Compound & Space group & Case & experimental value & Theory & Remark & E_vac − E_VBM [eV] \\
\hline
CaAg2SiSe4 & I222, No. 23 & (100) slab, film thickness 3.5 Å & - & HSE06 & - & 6.37 \\
HgVO3 & P-1, No. 2 & 2D sheet, 2 monolayers & - & EV93 & - & 7.08 \\
SrWO4 & P2/c & (010) surface, 11.6 Å film & - & HISS & - & 8.73 \\
HfVSnS6 & Cm, No. 8 & 2D sheet, 1 ML & - & r²SCAN+rVV10 & - & 6.45 \\
Ga3P2As & Cc & (010) surface, 11.7 Å film & - & HSE06 & - & 5.62 \\
Cs2RhF4Cl2 & I4/mmm, No. 139 & (100) slab, film thickness 13.8 Å & - & r2SCAN & - & 6.63 \\
Li4SrAs2 & R-3m, No. 166 & (11-20) slab, film thickness 4.4 Å & - & PBEsol & - & 2.99 \\
NaAuI3 & C2/m, No. 12 & (100) slab, film thickness 11.0 Å & - & r2SCAN & - & 5.95 \\
Cu2HgSiSeTe3 & Cm & (010) surface, 4.3 Å film & - & r²SCAN+SOC & doubtful: the cells may differ in a second way, such as a distortion that only some of them made, so their differences needn't come from the stated change & 5.41 \\
Ta2VO6 & P42/mnm, No. 136 & (100) slab, film thickness 9.5 Å & - & r2SCAN & not the ground state & 5.20 \\
calcium hydride iodide (CaHI) & - & substitutional strontium on the calcium site (SrCa) in a sheet, 25% Sr doping & - & MGGAC & - & 7.25 \\
strontium iron niobate (Sr2FeNbO6) & P21/c, No. 14 & (010) slab, film thickness 8.3 Å & - & r²SCAN+rVV10 & not the ground state & 5.28 \\
Cd3Hg2SeTe4 & R3m, No. 160 & (11-20) slab, film thickness 6.8 Å & - & r²SCAN+D3(BJ)-ATM & - & 5.35 \\
TlHF2 & - & (100) film, about 9 Å thick (on the ordered crystal's own axes) & - & sX-LDA & - & 7.59 \\
low-cristobalite aluminum orthophosphate & - & (110) slab, film thickness 10.2 Å & - & HSE06@PBE & - & 9.44 \\
AlIn2Se3 & P1, No. 1 & 2D sheet, 2 monolayers & - & r²SCAN+D3(BJ) & - & 5.92 \\
CmCl3 & P63/m & (0001) surface, 10.3 Å film & - & HISS & - & 8.20 \\
Ra2Sn & Fm-3m & (111) surface, 14.7 Å film & - & HSE06 & - & 2.20 \\
SrCa2Te3 & P-3m1, No. 164 & (10-10) slab, film thickness 11.8 Å & - & PBEsol & - & 3.67 \\
Hf4ZrSe10 & C2/m & sheet, 2 layers & - & MS2 & - & 5.80 \\
WMoO6 & Pm, No. 6 & 2D sheet, 1 ML & - & LAK & doubtful & 9.18 \\
NaMgCuF6 & P312, No. 149 & (11-20) slab, film thickness 10.3 Å & - & HSE06 & doubtful: the run may have ended in a false, metastable or unconverged electronic or spin state & 9.74 \\
trigonal Te & P3121 & (0001) surface, 11.9 Å film & Te (P3121): ionisation energy = 4.9 eV (photoemission threshold) & PBEsol & - & 5.22 \\
MgCdO2 & Pmmn & (010) surface, 9.0 Å film & - & r²SCAN+rVV10 & - & 5.19 \\